Relaxed structures from a DFT study of these cases:
- C on N's site with added H near the interface of Si3N4 on the polar faces of GaN
- C on N's site near the interface of Si3N4 on the polar faces of GaN

They can include metastable forms and reference structures, such as a clean host or a free molecule. Learned potentials proposed many of the starting structures, and made any amorphous part.

A periodic cell (CGa75H22N145Si50), relaxed in r2SCAN:
293
Lattice="11.4786 0 0 -0.4415 11.4701 0 -0.2932 -0.2245 23.9293" pbc="T T T"
H 7.246 10.312 0.015
N 10.165 1.236 0.44
N 0.038 6.632 0.539
N 9.188 4.406 0.681
N 1.692 0.442 0.826
N 6.999 1.971 0.792
N 3.844 2.718 0.835
N 0.766 3.569 0.832
N 6.138 4.983 0.757
N 2.176 8.863 0.815
N 10.543 9.641 0.768
N 4.309 11.099 0.778
N 3.065 5.779 0.859
N 8.309 7.358 0.919
N 5.273 8.084 0.877
N 7.422 10.41 1.004
Ga 8.743 2.503 1.251
Ga 10.14 7.846 1.338
Ga 9.238 10.977 1.31
Ga 6.536 0.28 1.445
Ga 0.408 1.682 1.355
Ga 5.697 3.176 1.405
Ga 10.954 4.877 1.413
Ga 4.763 6.268 1.4
Ga 1.792 7.036 1.351
Ga 0.846 10.191 1.365
Ga 3.376 0.906 1.451
Ga 2.587 4.088 1.455
Ga 7.851 5.564 1.453
Ga 7.005 8.62 1.548
Ga 3.928 9.343 1.477
N 0.362 1.747 3.332
N 8.804 2.51 3.268
N 10.973 4.834 3.331
N 1.708 7.099 3.338
N 10.116 7.851 3.296
N 0.821 10.135 3.336
N 9.227 10.944 3.286
N 6.544 0.204 3.396
N 3.48 0.954 3.399
N 5.66 3.266 3.365
N 2.575 4.003 3.397
N 7.883 5.551 3.37
N 4.831 6.324 3.368
N 7.01 8.62 3.45
N 3.926 9.374 3.394
Ga 1.687 0.456 3.982
Ga 10.099 1.239 3.988
Ga 7.02 2.003 3.956
Ga 3.907 2.739 4.023
Ga 0.808 3.514 3.993
Ga 9.217 4.274 3.98
Ga 6.113 5.036 4.015
Ga 3.043 5.806 3.95
Ga -0.042 6.605 3.995
Ga 8.359 7.339 4.004
Ga 5.24 8.09 4.047
Ga 2.134 8.884 3.987
Ga 10.541 9.653 3.962
Ga 7.467 10.432 4.002
Ga 4.355 11.166 4.046
N 7.014 1.995 5.926
N 9.224 4.282 5.934
N 3.053 5.796 5.916
N -0.029 6.579 5.937
N 8.349 7.343 5.931
N 2.152 8.909 5.931
N 10.544 9.656 5.908
N 1.696 0.467 5.955
N 10.1 1.227 5.953
N 3.907 2.751 5.974
N 0.814 3.515 5.953
N 6.125 5.037 5.957
N 5.235 8.102 5.983
N 7.467 10.418 5.955
N 4.357 11.176 5.99
Ga 1.764 7.104 6.471
Ga 6.575 0.214 6.593
Ga 3.453 0.973 6.616
Ga 0.385 1.734 6.622
Ga 8.771 2.494 6.578
Ga 5.68 3.25 6.588
Ga 2.58 4.029 6.589
Ga 10.99 4.801 6.582
Ga 7.893 5.565 6.565
Ga 4.8 6.306 6.592
Ga 10.121 7.877 6.609
Ga 7.021 8.624 6.57
Ga 3.913 9.389 6.598
Ga 0.812 10.158 6.613
Ga 9.234 10.906 6.612
N 1.899 7.204 8.434
N 8.745 2.475 8.533
N 5.66 3.241 8.542
N 10.962 4.707 8.548
N 7.855 5.554 8.507
N 4.772 6.298 8.545
H 0.889 7.341 8.518
N 6.972 8.637 8.515
N 3.934 9.404 8.539
N 6.564 0.203 8.556
N 3.454 0.985 8.575
N 0.391 1.725 8.599
N 2.561 4.031 8.556
C 10.119 7.907 8.556
N 0.843 10.179 8.589
N 9.227 10.923 8.573
Ga 9.142 4.251 9.134
Ga 8.313 7.375 9.122
Ga 5.231 8.095 9.14
Ga 10.088 1.223 9.199
Ga 6.984 1.978 9.188
Ga 3.895 2.762 9.214
Ga 6.113 5.022 9.158
Ga 3.014 5.79 9.207
Ga 2.203 8.973 9.238
Ga 7.46 10.398 9.183
Ga 4.344 11.175 9.173
Ga 1.716 0.458 9.283
Ga 0.833 3.492 9.261
Ga 10.997 6.426 9.317
Ga 10.561 9.664 9.294
N 10.06 1.246 11.143
N 9.191 4.336 11.064
N 6.13 4.986 11.112
N 2.993 5.804 11.143
N -0.078 6.587 11.135
N 8.323 7.371 11.061
N 5.235 8.051 11.079
N 4.277 11.1 11.112
N 6.987 1.962 11.159
N 3.891 2.764 11.171
N 2.145 8.838 11.181
N 7.432 10.393 11.158
N 1.724 0.429 11.272
N 0.828 3.511 11.258
N 10.562 9.756 11.358
Ga 6.479 0.153 11.717
Ga 8.764 2.557 11.712
Ga 10.954 4.812 11.73
Ga 7.859 5.622 11.732
Ga 4.791 6.257 11.707
Ga 6.989 8.589 11.713
Ga 5.663 3.22 11.778
Ga 1.671 7.053 11.817
Ga 10.069 7.917 11.755
Ga 3.934 9.29 11.765
Ga 3.493 0.97 11.864
Ga 0.349 1.693 11.866
Ga 2.6 4.05 11.933
Ga 9.128 11 11.877
Ga 0.925 10.109 12.027
H 3.783 1.129 13.448
H 0.199 1.506 13.403
N 6.097 -0.019 13.547
N 8.935 2.946 13.565
N 10.777 5.184 13.632
N 4.999 6.101 13.603
N 9.985 7.812 13.648
N 6.975 8.28 13.604
N 8.065 5.767 13.652
N 1.392 7.125 13.74
N 2.943 4.27 13.804
N 4.054 8.678 13.751
N 9.018 -0.012 13.942
N 5.572 3.13 13.865
N 1.569 9.811 13.967
H 6.544 3.377 14.09
H -0.037 4.523 14.071
Si 9.127 4.564 14.112
H 4.256 9.614 14.138
Si 8.389 7.412 14.162
Si 5.488 7.605 14.202
Si -0.227 6.832 14.276
Si 4.551 4.643 14.357
H 0.44 2.646 14.465
Si 2.378 8.329 14.488
H 9.317 10.958 14.488
Si 5.582 1.315 14.57
Si 6.951 11.162 14.621
Si 8.824 1.702 14.721
N 0.545 3.384 15.166
N 7.241 1.362 15.279
Si 2.169 3.894 15.273
Si 0.891 10.589 15.259
N 1.514 0.797 15.508
N 10.666 10.633 15.683
N 3.363 2.727 15.849
N 9.185 4.309 15.777
N 4.647 0.443 15.904
N 10.087 1.823 15.918
N 5.688 7.637 15.912
N 8.462 7.849 15.867
N 6.582 10.162 15.931
N -0.39 6.783 16.025
N 4.705 4.823 16.087
Si 10.604 3.445 16.189
N 2.799 8.032 16.175
Si -0.109 0.793 16.286
Si 3.015 1.165 16.282
H 9.034 5.101 16.389
N 1.949 5.246 16.399
Si 7.032 8.577 16.448
Si 9.801 7.578 16.906
Si 4.37 7.917 16.906
N 1.286 10.02 16.901
Si 5.266 10.854 16.921
Si 4.535 3.33 16.981
H 6.417 2.047 17.06
Si 3.445 5.384 17.204
Si 0.498 5.744 17.16
Si -0.366 10.188 17.305
N 4.244 9.567 17.535
N 11.073 4.2 17.622
Si 2.507 9.159 17.608
N 5.692 2.348 17.717
H 6.811 6.037 17.842
N 2.588 1.341 17.929
N 10.301 8.907 17.948
N -0.146 0.307 18.008
N 9.397 6.426 18.096
N 4.061 6.687 18.105
N 6.854 0.11 18.173
N 3.494 3.991 18.197
N 7.083 8.758 18.159
H 2.044 0.601 18.344
N 0.606 6.739 18.594
H 8.74 2.131 18.66
Si 7.926 5.982 18.801
Si 2.668 2.721 18.936
Si 7.371 10.351 18.883
N 9.642 2.196 19.125
Si 10.062 3.877 19.06
Si 5.914 1.265 19.15
N 8.356 4.416 19.339
N 2.107 8.842 19.341
Si 10.362 0.676 19.424
Si 10.567 6.504 19.379
N 8.978 10.663 19.509
Si 6.502 8.117 19.725
Si 10.11 9.289 19.651
Si 4.278 6.267 19.828
Si 1.607 7.26 19.947
N 4.976 -0.074 19.951
N 1.295 3.019 19.964
N 3.811 2.293 20.12
N 10.928 4.969 20.082
N 5.43 4.893 20.164
N 2.567 5.851 20.275
N 7.499 6.853 20.253
N 9.901 7.763 20.323
N 4.894 7.915 20.276
N 6.639 9.747 20.321
N 6.399 2.464 20.367
Si 7.117 4.026 20.438
N 2.142 0.312 20.51
Si 1.126 4.646 20.614
N -0.028 9.882 20.604
Si 1.718 10.057 20.589
Si 3.776 0.733 20.795
Si 4.896 3.36 20.753
Si 4.781 9.73 20.806
N 10.99 0.929 21.138
Si 1.13 1.591 21.056
H -0.387 10.696 21.12
Si 8.695 7.366 21.475
H 0.168 8.228 21.524
N 0.708 7.363 21.565
N 3.139 9.872 21.68
Si 7.262 10.091 21.918
N 8.365 0.282 22.148
N 7.367 4.293 22.173
N 0.777 4.826 22.323
N 8.207 8.743 22.321
N 4.519 3.634 22.411
N 9.549 6.022 22.364
N 5.532 10.143 22.406
H 7.565 0.821 22.504
N 4.081 0.937 22.47
Si 9.805 1.256 22.501
N 1.679 2.299 22.535
N 10.124 3.031 22.516
H 5.501 6.117 22.557
Si -0.16 6.234 22.65
Si 8.973 4.392 22.835
Si 5.791 4.719 22.939
Si 3.431 2.404 23.044
Si 0.383 3.349 23.041
Si 4.054 10.828 22.96
H 1.944 8.635 23.723
H 10.171 9.4 23.676
H 7.959 7.287 23.838
H 5.02 7.915 23.787

A periodic cell (CGa75H22N145Si50), relaxed in r2SCAN:
293
Lattice="11.4786 0 0 -0.4415 11.4701 0 -0.2932 -0.2245 23.9293" pbc="T T T"
H 7.23 10.313 0.018
N 10.16 1.235 0.438
N 0.031 6.63 0.544
N 9.181 4.403 0.677
N 1.689 0.436 0.831
N 6.991 1.966 0.789
N 3.838 2.717 0.834
N 0.763 3.566 0.831
N 6.128 4.983 0.757
N 2.169 8.859 0.823
N 10.539 9.639 0.781
N 4.303 11.092 0.781
N 3.057 5.78 0.855
N 8.304 7.358 0.926
N 5.263 8.082 0.887
N 7.415 10.408 1.006
Ga 8.735 2.501 1.243
Ga 0.405 1.68 1.349
Ga 10.135 7.842 1.341
Ga 9.229 10.98 1.304
Ga 6.527 0.277 1.447
Ga 3.375 0.905 1.448
Ga 5.691 3.173 1.399
Ga 10.947 4.87 1.407
Ga 7.843 5.558 1.445
Ga 4.751 6.265 1.407
Ga 1.786 7.032 1.356
Ga 0.847 10.187 1.374
Ga 2.584 4.09 1.457
Ga 6.996 8.62 1.549
Ga 3.917 9.341 1.491
N 0.358 1.742 3.326
N 8.791 2.51 3.26
N 10.963 4.824 3.324
N 1.693 7.093 3.343
N 10.105 7.852 3.316
N 9.219 10.949 3.287
N 6.534 0.199 3.4
N 3.479 0.952 3.396
N 5.653 3.26 3.358
N 2.572 4.008 3.399
N 7.869 5.543 3.363
N 4.813 6.322 3.377
N 3.908 9.366 3.41
N 0.819 10.13 3.35
N 7.001 8.618 3.455
Ga 10.531 9.659 3.932
Ga 1.69 0.46 3.978
Ga 10.091 1.254 3.981
Ga 7.011 1.999 3.958
Ga 3.902 2.738 4.022
Ga 0.808 3.508 3.985
Ga 9.207 4.27 3.975
Ga 6.094 5.028 4.007
Ga 3.024 5.811 3.983
Ga -0.049 6.588 3.987
Ga 8.339 7.326 3.987
Ga 2.119 8.864 4.019
Ga 7.457 10.431 4.002
Ga 5.229 8.086 4.057
Ga 4.344 11.159 4.054
N 1.724 0.498 5.947
N 10.092 1.294 5.942
N 7.005 1.988 5.93
N 0.835 3.49 5.939
N 9.209 4.291 5.93
N 6.081 5.018 5.947
N 3.016 5.814 5.945
N -0.04 6.503 5.918
N 8.287 7.295 5.914
N 10.591 9.916 5.883
N 3.907 2.753 5.97
N 5.233 8.098 5.989
N 2.123 8.876 5.969
N 7.463 10.417 5.955
N 4.343 11.159 5.997
H 10.366 9.155 6.52
Ga 6.555 0.209 6.604
Ga 3.469 0.987 6.628
Ga 0.395 1.732 6.631
Ga 8.749 2.521 6.596
Ga 5.665 3.236 6.599
Ga 2.588 4.03 6.605
Ga 11.003 4.709 6.602
Ga 7.82 5.506 6.573
Ga 4.775 6.305 6.606
Ga 1.705 7.087 6.612
Ga 7.01 8.627 6.595
Ga 3.9 9.368 6.618
Ga 0.899 10.221 6.644
Ga 9.169 11.036 6.628
Ga 9.987 7.387 6.736
N 8.756 2.512 8.543
N 5.665 3.233 8.546
N 11.006 4.764 8.547
N 7.856 5.555 8.503
N 4.792 6.287 8.549
N 1.74 7.079 8.544
N 6.97 8.634 8.527
N 6.548 0.198 8.561
N 3.455 0.974 8.58
N 0.397 1.727 8.599
N 2.583 4.017 8.562
C 10.106 7.899 8.55
N 3.884 9.36 8.553
N 0.841 10.179 8.593
N 9.206 10.954 8.567
Ga 9.206 4.317 9.139
Ga 8.326 7.365 9.149
Ga 5.223 8.085 9.149
Ga 10.089 1.251 9.21
Ga 6.995 1.981 9.195
Ga 3.902 2.752 9.228
Ga 6.122 5.012 9.171
Ga 3.022 5.797 9.209
Ga -0.045 6.605 9.167
Ga 2.126 8.858 9.229
Ga 7.448 10.398 9.191
Ga 4.319 11.141 9.181
Ga 1.718 0.454 9.301
Ga 0.842 3.509 9.256
Ga 10.544 9.678 9.255
N 10.066 1.25 11.146
N 9.198 4.344 11.062
N 6.139 4.98 11.12
N -0.045 6.618 11.09
N 8.324 7.37 11.068
N 5.24 8.047 11.085
N 4.278 11.093 11.117
N 6.994 1.96 11.162
N 3.898 2.755 11.181
N 3.01 5.798 11.153
N 2.143 8.83 11.186
N 7.432 10.394 11.158
N 1.723 0.431 11.28
N 0.832 3.522 11.251
N 10.557 9.75 11.32
Ga 6.48 0.153 11.718
Ga 8.774 2.568 11.707
Ga 10.963 4.861 11.671
Ga 7.866 5.62 11.734
Ga 4.799 6.251 11.715
Ga 10.092 7.897 11.721
Ga 6.993 8.59 11.716
Ga 5.669 3.215 11.785
Ga 1.681 7.046 11.832
Ga 3.927 9.282 11.758
Ga 3.495 0.963 11.873
Ga 0.353 1.71 11.868
Ga 2.606 4.051 11.933
Ga 9.134 10.998 11.866
Ga 0.922 10.101 12.013
H 0.204 1.517 13.403
N 6.103 -0.016 13.549
H 3.783 1.122 13.455
N 8.941 2.949 13.56
N 10.79 5.194 13.602
N 5.013 6.099 13.61
N 9.998 7.817 13.628
N 6.981 8.285 13.607
N 8.077 5.773 13.651
N 2.953 4.269 13.806
N 1.406 7.12 13.754
N 4.059 8.676 13.752
N 9.025 -0.01 13.938
N 5.581 3.129 13.871
H -0.019 4.53 14.023
N 1.57 9.809 13.965
H 6.553 3.376 14.095
Si 9.146 4.57 14.096
H 4.263 9.615 14.132
Si 8.403 7.419 14.152
Si 5.496 7.607 14.203
Si -0.219 6.834 14.268
Si 4.559 4.644 14.361
H 0.447 2.653 14.458
Si 2.385 8.331 14.49
H 9.324 10.961 14.482
Si 5.592 1.317 14.573
Si 6.96 11.164 14.621
Si 8.831 1.707 14.716
N 0.552 3.39 15.161
N 7.251 1.363 15.281
Si 2.176 3.897 15.273
Si 0.896 10.59 15.256
N 1.52 0.798 15.508
N 10.671 10.635 15.683
N 9.201 4.319 15.763
N 4.654 0.445 15.907
N 10.094 1.828 15.914
N 3.368 2.729 15.853
N 5.694 7.639 15.915
N 8.472 7.857 15.861
N 6.589 10.165 15.932
N -0.386 6.784 16.02
N 4.712 4.823 16.093
Si 10.613 3.451 16.181
N 2.805 8.035 16.18
Si -0.104 0.797 16.282
Si 3.02 1.166 16.282
H 9.047 5.111 16.373
N 1.955 5.247 16.403
Si 7.04 8.58 16.445
Si 9.807 7.58 16.901
Si 4.377 7.919 16.909
N 1.291 10.024 16.902
Si 5.272 10.855 16.921
Si 4.54 3.331 16.984
H 6.421 2.047 17.062
Si 3.451 5.384 17.206
Si 0.503 5.746 17.156
Si -0.361 10.191 17.303
N 4.251 9.569 17.539
N 11.076 4.202 17.619
Si 2.513 9.161 17.607
N 5.697 2.349 17.721
H 6.811 6.038 17.841
N 2.593 1.341 17.931
N 10.307 8.909 17.947
N -0.143 0.309 18.007
N 9.398 6.429 18.093
N 4.066 6.688 18.107
N 6.859 0.11 18.176
N 3.499 3.992 18.202
N 7.089 8.757 18.158
H 2.046 0.6 18.343
H 8.747 2.131 18.646
N 0.607 6.739 18.594
Si 7.928 5.984 18.797
Si 2.67 2.722 18.936
Si 7.375 10.351 18.884
N 9.642 2.197 19.125
Si 10.063 3.878 19.054
Si 5.92 1.264 19.152
N 8.356 4.417 19.337
N 2.11 8.842 19.342
Si 10.363 0.677 19.42
Si 10.568 6.504 19.375
N 8.981 10.663 19.509
Si 10.114 9.289 19.649
Si 6.504 8.116 19.723
Si 4.278 6.269 19.828
Si 1.608 7.26 19.945
N 4.98 -0.073 19.955
N 1.295 3.02 19.964
N 3.807 2.294 20.127
N 10.927 4.97 20.081
N 5.43 4.894 20.169
N 2.567 5.852 20.277
N 7.5 6.852 20.252
N 9.902 7.763 20.323
N 4.897 7.915 20.278
N 6.642 9.746 20.322
N 6.399 2.465 20.37
Si 7.115 4.029 20.435
N 2.144 0.311 20.512
Si 1.125 4.646 20.612
N -0.026 9.881 20.606
Si 1.72 10.056 20.588
Si 3.777 0.733 20.797
Si 4.895 3.36 20.753
Si 4.783 9.729 20.807
N 10.99 0.929 21.136
Si 1.131 1.591 21.053
H -0.385 10.696 21.119
Si 8.695 7.366 21.473
H 0.167 8.228 21.526
N 0.707 7.364 21.568
N 3.14 9.87 21.682
Si 7.263 10.088 21.919
N 8.365 0.28 22.147
N 7.364 4.296 22.172
N 0.776 4.826 22.323
N 8.208 8.74 22.327
N 4.516 3.634 22.412
N 9.547 6.022 22.365
N 5.533 10.141 22.409
H 7.564 0.819 22.499
N 4.079 0.934 22.474
Si 9.804 1.256 22.494
N 1.676 2.296 22.535
N 10.122 3.03 22.516
H 5.496 6.121 22.559
Si -0.162 6.234 22.648
Si 8.969 4.391 22.831
Si 5.785 4.722 22.936
Si 3.428 2.403 23.042
Si 0.382 3.348 23.038
Si 4.053 10.823 22.96
H 1.939 8.632 23.73
H 10.171 9.395 23.689
H 7.961 7.293 23.844
H 5.006 7.915 23.797

A periodic cell (CGa75H22N145Si50), relaxed in r2SCAN:
293
Lattice="11.4786 0 0 -0.4415 11.4701 0 -0.2932 -0.2245 23.9293" pbc="T T T"
H 7.245 10.308 0.019
N 10.167 1.23 0.442
N 0.04 6.626 0.54
N 9.188 4.4 0.681
N 1.695 0.432 0.833
N 6.999 1.963 0.796
N 3.845 2.712 0.839
N 0.77 3.562 0.833
N 6.138 4.977 0.761
N 2.178 8.857 0.819
N 10.546 9.635 0.776
N 4.31 11.091 0.783
N 3.069 5.772 0.853
N 8.309 7.353 0.922
N 5.271 8.078 0.888
N 7.423 10.404 1.008
Ga 8.744 2.496 1.251
Ga 1.798 7.029 1.348
Ga 10.141 7.838 1.338
Ga 9.238 10.971 1.312
Ga 0.411 1.675 1.356
Ga 5.699 3.169 1.407
Ga 10.956 4.867 1.408
Ga 4.761 6.26 1.409
Ga 0.851 10.182 1.375
Ga 6.536 0.272 1.451
Ga 3.379 0.9 1.455
Ga 2.591 4.085 1.461
Ga 7.851 5.556 1.452
Ga 3.925 9.337 1.491
Ga 7.004 8.615 1.551
N 0.365 1.736 3.334
N 8.804 2.5 3.269
N 10.974 4.819 3.325
N 1.714 7.091 3.332
N 10.117 7.841 3.301
N 0.828 10.122 3.349
N 9.228 10.937 3.291
N 6.543 0.193 3.404
N 3.482 0.945 3.405
N 5.662 3.256 3.367
N 2.578 4.001 3.403
N 7.881 5.541 3.37
N 4.826 6.316 3.378
N 3.919 9.363 3.41
N 7.009 8.613 3.455
Ga 1.69 0.446 3.988
Ga 10.101 1.234 3.99
Ga 7.021 1.993 3.961
Ga 3.908 2.732 4.026
Ga 0.812 3.503 3.993
Ga 9.218 4.264 3.978
Ga 6.109 5.026 4.017
Ga 3.037 5.805 3.976
Ga -0.028 6.587 3.973
Ga 8.353 7.327 3.996
Ga 2.13 8.862 4.016
Ga 10.543 9.648 3.959
Ga 7.468 10.423 4.009
Ga 5.239 8.081 4.056
Ga 4.353 11.156 4.057
N 7.016 1.984 5.932
N 0.82 3.502 5.949
N 9.222 4.273 5.93
N 3.038 5.802 5.941
N -0.017 6.542 5.911
N 8.35 7.329 5.932
N 10.542 9.634 5.914
N 1.695 0.452 5.962
N 10.104 1.221 5.956
N 3.908 2.741 5.976
N 6.121 5.028 5.958
N 5.238 8.094 5.99
N 2.138 8.878 5.966
N 7.471 10.408 5.965
N 4.354 11.159 6
Ga 10.151 7.809 6.492
Ga 6.573 0.204 6.603
Ga 3.454 0.965 6.621
Ga 0.391 1.729 6.627
Ga 8.771 2.491 6.587
Ga 5.679 3.241 6.592
Ga 2.585 4.024 6.597
Ga 10.99 4.775 6.583
Ga 7.887 5.548 6.566
Ga 4.795 6.298 6.601
Ga 1.735 7.085 6.583
Ga 7.018 8.615 6.583
Ga 3.904 9.372 6.612
Ga 0.81 10.148 6.628
Ga 9.237 10.91 6.612
H 9.518 8.791 8.038
N 8.762 2.51 8.539
N 5.663 3.234 8.543
N 10.989 4.819 8.536
N 7.849 5.545 8.503
N 4.785 6.294 8.548
N 1.727 7.106 8.526
C 10.04 7.977 8.55
N 6.981 8.628 8.53
N 6.56 0.196 8.565
N 3.459 0.981 8.576
N 0.394 1.748 8.602
N 2.578 4.03 8.556
N 3.892 9.368 8.551
N 0.843 10.188 8.604
N 9.236 10.929 8.588
Ga 9.2 4.315 9.129
Ga -0.055 6.645 9.107
Ga 5.226 8.091 9.144
Ga 10.088 1.249 9.2
Ga 6.997 1.984 9.19
Ga 3.898 2.761 9.217
Ga 0.831 3.538 9.24
Ga 6.112 5.01 9.163
Ga 3.011 5.811 9.198
Ga 8.287 7.317 9.167
Ga 2.139 8.877 9.225
Ga 7.458 10.398 9.198
Ga 4.327 11.15 9.177
Ga 1.727 0.475 9.291
Ga 10.613 9.758 9.402
N -0.074 6.659 11.036
N 10.063 1.256 11.142
N 9.19 4.353 11.054
N 6.128 4.989 11.115
N 2.995 5.816 11.144
N 8.315 7.372 11.078
N 5.237 8.056 11.082
N 4.277 11.103 11.114
N 6.992 1.969 11.159
N 3.891 2.769 11.173
N 0.821 3.547 11.237
N 2.139 8.85 11.185
N 7.436 10.4 11.168
N 1.722 0.447 11.278
N 10.563 9.776 11.393
Ga 10.952 4.89 11.643
Ga 6.478 0.162 11.716
Ga 8.772 2.577 11.701
Ga 7.853 5.62 11.74
Ga 4.787 6.261 11.71
Ga 10.075 7.91 11.734
Ga 6.985 8.598 11.721
Ga 5.663 3.223 11.78
Ga 1.662 7.067 11.81
Ga 3.928 9.292 11.756
Ga 3.496 0.979 11.866
Ga 0.35 1.73 11.856
Ga 2.598 4.066 11.925
Ga 9.12 11.025 11.904
Ga 0.942 10.125 12.046
H 0.205 1.536 13.393
N 6.103 -0.011 13.548
H 3.79 1.133 13.45
N 8.943 2.953 13.555
N 10.79 5.205 13.582
N 5.006 6.105 13.605
N 9.99 7.817 13.634
N 6.978 8.287 13.609
N 8.071 5.772 13.653
N 1.396 7.132 13.737
N 4.057 8.682 13.749
N 2.95 4.274 13.8
N 9.025 -0.005 13.943
N 5.578 3.135 13.865
H -0.015 4.538 13.992
N 1.577 9.819 13.972
H 6.55 3.382 14.089
Si 9.149 4.573 14.088
H 4.26 9.619 14.133
Si 8.395 7.418 14.156
Si 5.492 7.61 14.203
Si -0.222 6.839 14.266
H 0.444 2.661 14.449
Si 4.556 4.648 14.357
Si 2.384 8.333 14.486
H 9.323 10.967 14.493
Si 5.586 1.322 14.569
Si 6.956 11.171 14.623
Si 8.829 1.716 14.717
N 0.55 3.399 15.151
N 7.249 1.371 15.279
Si 2.174 3.901 15.267
Si 0.895 10.596 15.262
N 1.517 0.803 15.509
N 10.669 10.639 15.683
N 3.367 2.732 15.848
N 9.207 4.325 15.754
N 4.652 0.448 15.904
N 10.094 1.833 15.913
N 5.691 7.642 15.913
N 8.469 7.856 15.863
N 6.587 10.168 15.931
N -0.386 6.786 16.017
N 4.71 4.826 16.088
Si 10.616 3.456 16.176
N 2.802 8.036 16.174
Si -0.106 0.801 16.285
Si 3.019 1.17 16.281
H 9.047 5.114 16.367
N 1.955 5.25 16.398
Si 7.037 8.582 16.446
Si 9.806 7.58 16.902
Si 4.374 7.921 16.907
N 1.288 10.025 16.903
Si 5.269 10.858 16.921
Si 4.539 3.333 16.98
H 6.421 2.05 17.062
Si 3.449 5.386 17.204
Si 0.503 5.748 17.154
Si -0.365 10.193 17.304
N 4.247 9.571 17.535
N 11.078 4.203 17.616
Si 2.51 9.162 17.607
N 5.695 2.351 17.719
H 6.813 6.039 17.839
N 2.595 1.343 17.93
N 10.304 8.91 17.945
N -0.145 0.312 18.008
N 9.4 6.428 18.091
N 4.064 6.689 18.105
N 6.857 0.112 18.175
N 3.498 3.993 18.198
N 7.087 8.76 18.157
H 2.053 0.6 18.345
N 0.608 6.741 18.591
H 8.744 2.132 18.657
Si 7.929 5.983 18.796
Si 2.673 2.722 18.936
Si 7.374 10.352 18.884
N 9.644 2.198 19.126
Si 10.065 3.878 19.053
Si 5.917 1.266 19.152
N 8.357 4.418 19.336
N 2.11 8.842 19.341
Si 10.363 0.678 19.424
Si 10.57 6.504 19.375
N 8.981 10.664 19.509
Si 10.113 9.289 19.65
Si 6.505 8.117 19.723
Si 4.28 6.268 19.828
Si 1.609 7.259 19.944
N 4.98 -0.074 19.954
N 1.298 3.018 19.964
N 3.813 2.293 20.123
N 10.931 4.969 20.078
N 5.431 4.893 20.168
N 2.568 5.851 20.274
N 7.502 6.852 20.25
N 9.903 7.762 20.322
N 4.898 7.915 20.276
N 6.643 9.746 20.322
N 6.402 2.465 20.368
Si 7.119 4.028 20.436
N 2.146 0.31 20.511
Si 1.128 4.645 20.612
N -0.025 9.881 20.604
Si 1.721 10.055 20.589
Si 3.779 0.732 20.798
Si 4.898 3.36 20.755
Si 4.784 9.729 20.807
N 10.993 0.928 21.138
Si 1.134 1.59 21.055
H -0.384 10.696 21.119
Si 8.698 7.364 21.473
H 0.169 8.226 21.524
N 0.709 7.361 21.564
N 3.142 9.868 21.682
Si 7.265 10.088 21.92
N 8.368 0.279 22.149
N 7.368 4.293 22.173
N 0.779 4.823 22.321
N 8.21 8.739 22.323
N 4.521 3.631 22.414
N 9.551 6.019 22.364
N 5.535 10.14 22.408
H 7.569 0.816 22.507
N 4.083 0.933 22.474
Si 9.808 1.253 22.5
N 1.681 2.294 22.536
N 10.127 3.028 22.518
H 5.502 6.115 22.562
Si -0.158 6.231 22.648
Si 8.974 4.388 22.834
Si 5.792 4.717 22.941
Si 3.433 2.4 23.047
Si 0.387 3.345 23.041
Si 4.056 10.822 22.963
H 1.948 8.636 23.726
H 10.179 9.396 23.684
H 7.96 7.284 23.841
H 5.013 7.91 23.798
